DFT results

MoCs2I3Br3 (space group No. 164), +2% (0001) biaxial strain; rev-vdW-DF2; calculated band gap: 0.00 eV
AgPd2RhMg4 (space group No. 166), +3% (11-20) biaxial strain, out-of-plane dimension fixed; r²SCAN; mean distance to the nearest neighbour: 2.736 Å; shortest distance from Ag to its first shell of neighbours: 2.815 Å; longest distance from Ag to its first shell of neighbours: 3.260 Å
Au2VNb2 (space group No. 139); PET-MAD-S 1.6 (machine-learned potential); bulk modulus: 156 GPa
MnFe5Co2 (space group I4/mmm); LAK (remark: doubtful: it includes the strain energy of another functional's geometry); energy of formation: 0.06 eV/atom